{"formula": "V2Te3", "sg": "C2/m, No. 12", "xc": "r²SCAN+rVV10 shifted to the HSE06 gap", "computed absorption edge offset above E_g [eV]": 0.66, "direct optical absorption onset E_onset at 10 μm⁻¹ [eV]": 1.06, "α at 589 nm (direct transitions only) [per μm]": 45, "photovoltaic efficiency limit of a 0.5 μm film from direct optical transitions [%]": 2.8}